Crystal & Case & Method & Remark & Result \\
\hline
a-SiO2 (4.1 Si-CH3/nm²) & etch step (*O)3Si(CH3) + HF(g) + H2O(g) → (*O)2SiF(CH3) + *OH + H2O(g) (HF breaking the Si-O back bond, with H2O as the proton's relay), reacting Si initially has nearest neighbors O at 1.61, 1.64 and 1.66 Å and C at 1.84 Å and loses its bond to the one at 1.66 Å, 1.45 nm² cell & HSE06-D3(BJ)//r²SCAN+rVV10 & not checked against measurements; one patch of a glass that a learned potential made; one site of one small amorphous model & energy change on co-adsorbing the two unreacted molecules (negative means bound) -1.07 eV; overall reaction energy at the best site identified (reactants and products both separated) -1.81 eV \\
H-Ge(111) surface with each top Ge atom singly terminated & etch step (*Ge)2GeF2 + HF(g) + NH3(g) → (*Ge)GeF3 + *GeH + NH3(g) (HF breaking the Ge-Ge back bond, with NH3 as the proton's relay; once the site has reacted with 1 HF), A_cell = 1.25 nm² & RPBE//r²SCAN+rVV10 & not checked against measurements & energy change on co-adsorbing the two unreacted molecules (negative means bound) -0.57 eV; energy of reaction for infinitely separated reactants and products 0.23 eV; reaction energy before product desorption (relative to isolated reactants) 0.39 eV; desorption energy E_des of the volatile product -0.15 eV \\
Si(111), with one H on each top Si atom & etch step (*Si)SiF3 + HF(g) + H2O(g) → *SiH + H2O(g) + SiF4(g) (HF breaking the last Si-Si back bond, with H2O as the proton's relay; once the site has reacted with 2 HF), 1.15 nm² cell & rev-vdW-DF2//r²SCAN+rVV10 & not checked against measurements & total co-adsorption energy of the two molecules in the initial state, negative for binding -0.73 eV; ΔE (separated reactants → separated products, best site) -1.59 eV; ΔE from separated reactants to adsorbed products, prior to desorption -1.35 eV \\
β-Si3N4(0001) slab capped with 6.0 OH/nm² and 6.0 NH/nm² & etch step (*N)2(*NH)SiF + HF(g) + NH3(g) → (*N)(*NH)SiF2 + *NH + NH3(g) (HF breaking the Si-N back bond (to *N), with NH3 as the proton's relay), A_cell = 1.50 nm² & RPBE//r²SCAN+rVV10 & not checked against measurements; the surface is metastable, as it has a lower form & energy change on co-adsorbing the two unreacted molecules (negative means bound) -0.76 eV; energy of reaction for infinitely separated reactants and products 0.72 eV; overall reaction energy at the best site identified (reactants and products both separated) 0.12 eV; reaction energy before product desorption (relative to isolated reactants) 0.57 eV \\